Simulation summary

Formula & Symmetry & System & Method & Remark & Electron effective mass [m₀] \\
\hline
LuTaO4 & P-4m2 & - & DFT (PBE) & doubtful & 0.67 \\
WMo3SSe7 & - & sheet, +1% biaxial strain in its plane & DFT (PBE) & - & 0.46 \\
Sc₃BiO₆ & #148 & R3-type order, 12% pairs of dissimilar atoms & DFT (PBEsol) & - & 1.44 \\
ordered W₀.₇₅Mo₀.₂₅S₂ & #187 & shear strain of +2.25% between the [1-100] and [0001] directions & DFT (PBEsol) & doubtful & 0.53 \\
HfSiO₄ & #113 & at 5 GPa & DFT (r2SCAN) & - & 1.61 \\
Ag₃IBr₂ & #164 & - & DFT (r2SCAN) & - & 0.21 \\
pyrophanite (MnTiO3) & R-3 & +2.25% shear strain between [1-100] and [11-20] & DFT (PBE) & doubtful & 2.43 \\
CsRbTeI₆ & #216 & - & DFT (LDA) & - & 0.19 \\
Ga₅AlN₆ & #146 & +1% strain along [0001], no Poisson relaxation & r²SCAN+D3(BJ) & - & 0.21 \\
ordered Ga₀.₈Al₀.₂P₀.₄As₀.₆ & #160 & +1% equibiaxial strain in (0001) & DFT (LDA) & - & 0.08 \\
ordered Cd₀.₇₅Zn₀.₂₅S & #8 & -1.2% [100] uniaxial strain & DFT (PBEsol) & - & 0.13 \\
AlBAs2 & I212121 & -2% uniaxial strain along [001] & LAK & - & 0.39 \\